- amorphous oxide with a metal composition of In:Ga:Zn = 3:1:2, Zn atom (bonded to 3 O; 3.22 Å from the defect) at interstitial H (charge -1; as H on metal; nearest metals Zn at 1.7 Å, Ga at 1.8 Å, In at 2.6 Å, Ga at 3.2 Å and Zn at 3.2 Å): r²SCAN (remark: not checked against measurements; a learned potential made the glass; usually not the lowest form at this charge; without the cell's charged background, about 0.2 eV higher per unit of positive charge; with the core hole its sign may differ) initial-state ΔBE(Zn 1s) vs. the Zn mean in the defect-free film 0.61 eV, defect-induced initial-state shift in the Zn 1s binding energy of the same atom -0.11 eV
- gas-phase reaction GeH3(OtBu) → GeH2(OtBu) + H: r²SCAN-D4//PBE0-D3(BJ) bond dissociation enthalpy at 298 K 330.9 kJ mol⁻¹
- reaction Ti(N(CH3)2)2(NH2)Cl* → Ti(N(CH3)2)2(NH)Cl* + H* on N/Ti-terminated TiN(100): optB88-vdW//rev-vdW-DF2 (remark: this method puts whole depositions too far uphill) reaction energy with each species adsorbed separately 0.37 eV
- H-terminated Si(001)-(2×1) with a subsurface Ge neighbour (one atom, just below the reaction site), reaction BH3(g) + H* → BH2* + H2(g) (exchange with a surface group; the two bonds swap partners) at a surface Si atom, 2.36 nm² cell: r²SCAN+rVV10 (remark: other bonds change too) ΔE_ZPE of the overall reaction, from separated reactants to separated products -0.09 eV
- zinc-blende BP (F-43m, No. 216), point defect W(B), charge -1, no free-carrier scattering, 1e20 defects/cm³: PBEsol (partly with r²SCAN force constants) + T-matrix and Boltzmann transport (remark: the same calculation in r2SCAN missed its lab check on dopants that give free carriers; from a small supercell, whose images affect the defect strongly) mean phonon-defect scattering rate τ⁻¹ at 1.5 THz from the force-constant perturbation VK alone 0.12 ns⁻¹, mean phonon-defect scattering rate τ⁻¹ at 2 THz from the force-constant perturbation VK alone 0.38 ns⁻¹, mean phonon-defect scattering rate τ⁻¹ at 3 THz from the force-constant perturbation VK alone 2.0 ns⁻¹, mean phonon-defect scattering rate τ⁻¹ at 4 THz from the force-constant perturbation VK alone 7.4 ns⁻¹, mean phonon-defect scattering rate τ⁻¹ at 6 THz from the force-constant perturbation VK alone 220 ns⁻¹, mean phonon-defect scattering rate τ⁻¹ at 8 THz from the force-constant perturbation VK alone 170 ns⁻¹
- hydroxylated ZrO2(-111) in the monoclinic phase, with 4.5 bridging OH/nm², acetic acid adsorbed, 1.33 nm² cell: transition-state theory on optB88-vdW//r²SCAN+rVV10 (remark: not checked against measurements; includes a rearrangement of the surface) Arrhenius desorption activation energy of the intact molecule at 250 °C 1.44 eV, common logarithm of k_des in s⁻¹ for the molecularly adsorbed species leaving intact at 150 °C -0.1, common logarithm of k_des in s⁻¹ for the molecularly adsorbed species leaving intact at 250 °C 3.2, common logarithm of k_des in s⁻¹ for the molecularly adsorbed species leaving intact at 350 °C 5.4, common logarithm of k_des in s⁻¹ for the molecularly adsorbed species leaving intact at 450 °C 7.0
- amorphous GaZnO_x (Ga/Zn = 1/1), O atom (bonded to 1 Ga and 3 Zn; to 1 Ga and 2 Zn without the defect; 3.30 Å from the defect) at interstitial H (charge +1; as a hydroxyl; nearest metals Ga at 2.4 Å, Ga at 2.4 Å, Ga at 2.9 Å, Ga at 3.1 Å and Ga at 3.7 Å): r²SCAN (remark: such values missed their lab check; a learned potential made the glass; the sign means little, as η is near 1) ¹⁷O quadrupole coupling constant (C_Q) 3.03 MHz, EFG asymmetry parameter η 0.97
- amorphous Al2O3 with 7.2 OH per nm², reaction GaCl3 → GaCl2* + Cl*, 1.11 nm² cell, gas at 10 Pa: transition-state theory on ωB97M-V//r²SCAN+rVV10 (remark: r2SCAN+rVV10 missed its lab check on sticking probabilities; a higher saddle may lie on the way; includes a surface proton's move; one patch of a glass that a learned potential made; other bonds change too; the product can fall back, so it assumes a further step that takes 1 s; the slab has a lower form) log10 of the net turnover frequency in s⁻¹ at 150 °C, neglecting competing reactions -3.9, log10 of the net turnover frequency in s⁻¹ at 250 °C, neglecting competing reactions -3.2, log10 of the net turnover frequency in s⁻¹ at 350 °C, neglecting competing reactions -2.8, log10 of the net turnover frequency in s⁻¹ at 450 °C, neglecting competing reactions -2.5
- tetragonal Al3Ti (I4/mmm, No. 139), bound B–vacancy pair, with the vacancy on the Al site,, the lowest of the inequivalent Al sites, B next to 4 Ti and 8 Al: r²SCAN+rVV10 on rescaled r²SCAN geometries (remark: not checked against measurements) interstitial B–vacancy binding energy without zero-point correction (positive = attractive) 1.84 eV, Eb(B–vacancy) for interstitial B (positive = bound, incl. r²SCAN ZPE) 1.89 eV
- SiCl2⁻ formation through loss of neutral SH in DEA to gaseous SiCl2(SH): r²SCAN-D4//ωB97X-D3(BJ) (remark: not checked against measurements) thermochemical threshold Eth(0 K) 0.92 eV
- gas-phase dissociative electron attachment e⁻ + LaCl2(NHMe) → LaCl(NHMe) + Cl⁻: ωB97M-V//ωB97X-D3(BJ) (remark: not checked against measurements) thermochemical threshold Eth(0 K) 1.92 eV
- bare Si(100), with buckled dimers (p(2×2)), C atom (in C2H6B; bonded to 3 H and B; one of 2 alike) of reacted BMe3 (split into C2H6B (on Si) and CH3 (on Si)), coverage 0.85 per nm²: r²SCAN ΔSCF on r²SCAN+rVV10 geometries (remark: not checked against measurements; other products may be lower) core-level C 1s binding-energy shift (relative to C bonded to 3 H and B in gaseous BMe3) -0.65 eV, initial-state part of the C 1s shift (relative to C bonded to 3 H and B in gaseous BMe3) 1.10 eV, final-state (screening) part of the C 1s shift (relative to C bonded to 3 H and B in gaseous BMe3) -1.75 eV